Simulation summary

Task: estimate the r2SCAN molecular dynamics result for a recoiling S atom in WS2 (2H polytype, bonded to 3 W, 150-atom cell at 0 K, at r2SCAN+rVV10's lattice, kicked along [-1 0.04 0.96 0.42], 4° from pointing at a bonded neighbour, on a line that passes 0.2 Å from the W atom 2.4 Å ahead, one trajectory after a recoil of 17.2 eV).
Answer: time of the highest potential energy 11.9 fs, distance of the struck atom from its site (at the highest potential energy) 0.88 Å, closest S-S approach in the cell 1.77 Å, closest S-W approach in the cell 1.58 Å and closest W-W approach in the cell 2.53 Å

Q: What does r2SCAN molecular dynamics give for a knocked-on aluminum atom in AlSb in F-43m (bonded to 4 Sb, 144-atom cell at 0 K, kicked about 3° off [110], 38° from pointing at a bonded neighbour, on a line that passes 0.2 Å from the Al atom 4.4 Å ahead, one trajectory after a recoil of 11.9 eV)?
A: The time of the highest potential energy is 167.4 fs, the distance of the struck atom from its site (at the highest potential energy) is 5.72 Å, the closest Al-Al approach in the cell is 2.24 Å, the closest Al-Sb approach in the cell is 2.01 Å and the closest Sb-Sb approach in the cell is 2.65 Å.

Q: What does r2SCAN molecular dynamics give for a knocked-on antimony atom in Sb<sub>2</sub>Te<sub>3</sub> (tetradymite structure, bonded to 6 Te, 140-atom cell at 0 K, at r2SCAN+rVV10's lattice, kicked along [-0.38 -0.62 1 0.15], 31° from pointing at a bonded neighbour, on a line that passes 1.5 Å from the Te atom 2.6 Å ahead, one trajectory after a recoil of 7.57 eV)?
A: The time of the highest potential energy is 191.2 fs, the distance of the struck atom from its site (at the highest potential energy) is 2.49 Å, the closest Sb-Sb approach in the cell is 3.18 Å, the closest Sb-Te approach in the cell is 2.28 Å and the closest Te-Te approach in the cell is 2.42 Å.

Q: What does r2SCAN molecular dynamics give for a knocked-on indium atom in ordered In<sub>0.5</sub>Ga<sub>0.5</sub>As (CuAu-ordered zinc blende structure, bonded to 4 As, 144-atom cell at 0 K, kicked along [0.59 -0.24 1], 47° from pointing at a bonded neighbour, on a line that passes 1.1 Å from the As atom 4.7 Å ahead, one trajectory after a recoil of 13.1 eV)?
A: The time of the highest potential energy is 222.4 fs, the distance of the struck atom from its site (at the highest potential energy) is 3.95 Å, the closest As-As approach in the cell is 2.81 Å, the closest As-Ga approach in the cell is 2.18 Å, the closest As-In approach in the cell is 2.16 Å and the closest Ga-Ga approach in the cell is 2.65 Å.